{"formula": "Sr₈Cr₃RuO₁₆", "sg": "I422", "xc": "r2SCAN+U", "electron mass (in the ab plane) [m_e]": 22}
{"formula": "KAg2InCl6", "sg": "R3", "xc": "r2SCAN+rVV10", "electron mass (in the ab plane) [m_e]": 0.43, "electron mass (along c) [m_e]": 0.50}
{"formula": "KAu(SO₄)₂", "sg": "P-1", "xc": "r²SCAN", "electron mass (at 31° from a) [m_e]": 6.7, "electron mass (at 6° from [11−1]) [m_e]": 22}
{"formula": "CaY2BiO6", "sg": "R3", "xc": "r²SCAN", "electron mass (in the ab plane) [m_e]": 31, "electron mass (along c) [m_e]": 49}
{"formula": "BeSn₂F₆", "sg": "C2/c", "xc": "r2SCAN+rVV10", "electron mass (at 4° from the normal to the bc plane) [m_e]": 0.93, "electron mass (along b) [m_e]": 0.99, "electron mass (at 4° from c) [m_e]": 2.7}
{"formula": "manganese(III) arsenate (MnAsO₄)", "sg": "Cmmm", "xc": "r2SCAN+U", "electron mass (along c) [m_e]": 6.4, "electron mass (along a) [m_e]": 26, "electron mass (along b) [m_e]": 34}
{"formula": "ErY3S6", "sg": "R-3", "xc": "r2SCAN+rVV10", "electron mass (in the ab plane) [m_e]": 2.7, "electron mass (along c) [m_e]": 1.0}
{"formula": "Bi2Ti4O11", "sg": "C2/c", "xc": "r²SCAN", "electron mass (along b) [m_e]": 0.71, "electron mass (at 2° from [101]) [m_e]": 2.7, "electron mass (at 3° from [10−1]) [m_e]": 9.4}
{"formula": "Cs₂Cr₂USe₆", "sg": "C2/m", "xc": "r2SCAN+rVV10", "electron mass (along b) [m_e]": 0.88, "electron mass (along a) [m_e]": 1.1}
{"formula": "CaBi₂S₄", "sg": "Cmcm", "xc": "r2SCAN+rVV10", "electron mass (along a) [m_e]": 0.16, "electron mass (along b) [m_e]": 0.31, "electron mass (along c) [m_e]": 1.3}
{"formula": "BaTi2O5", "sg": "C2/m", "xc": "r²SCAN", "electron mass (along b) [m_e]": 0.55, "electron mass (at 13° from the normal to the bc plane) [m_e]": 1.2, "electron mass (at 13° from c) [m_e]": 2.3}
{"formula": "ZnMo₂O₄", "sg": "P-1", "xc": "r2SCAN+U", "electron mass (along c) [m_e]": 2.3, "electron mass (at 10° from a) [m_e]": 16}